Computed values

Within r2SCAN, the Ni_Mo-C_i pair in molybdenum (Mo) (Im-3m) (108-site cell, d_pair = 1.96 Å, 4 host neighbors in common, CN(C–Mo) = 4) is found to have an excess relaxation volume of the pair over the two separated defects combined of 0.4 Å^3, a max. displacement of a matrix atom of 0.36 Å, a Ni Bader charge of -0.19 e, a minimum Ni-Mo distance of 2.76 Å, a distance of the nickel atom from its nominal lattice position of 0.17 Å and a C Bader charge of -1.38 e.

The W-C pair (W on Ru's site and interstitial C) in Ru (P63/mmc) (96-site supercell, 2.07 Å apart, sharing 4 host neighbours, C beside 5 Ru) was studied in r2SCAN, where its excess relaxation volume of the pair over the two separated defects combined equals -0.1 Å^3, its max. displacement of a matrix atom equals 0.12 Å, its W Bader charge equals 1.01 e, its minimum W-Ru distance equals 2.58 Å, its distance of the tungsten atom from its nominal lattice position equals 0.12 Å and its C Bader charge equals -0.97 e.

Within r2SCAN, the Rh_Cu-N_i pair in copper (Cu) (Fm-3m) (supercell of 108 sites, pair distance 4.07 Å, 1 shared host neighbour, N with 6 neighbouring Cu) is found to have an excess relaxation volume of the pair over the two separated defects combined of 0.0 Å^3, a max. displacement of a matrix atom of 0.16 Å, a Rh Bader charge of -0.43 e, a minimum Rh-Cu distance of 2.52 Å, a distance of the rhodium atom from its nominal lattice position of 0.05 Å and a N Bader charge of -1.20 e.

The H-N pair (interstitial H and interstitial N) in Nb (Im-3m) (108-site supercell, 4.08 Å apart, sharing 1 host neighbour, H beside 4 Nb, N beside 6 Nb) was studied in r2SCAN, where its excess relaxation volume of the pair over the two separated defects combined equals -0.2 Å^3, its max. displacement of a matrix atom equals 0.39 Å, its H Bader charge equals -0.69 e, its minimum H-Nb distance equals 1.92 Å, its N Bader charge equals -1.72 e and its minimum N-Nb distance equals 2.04 Å.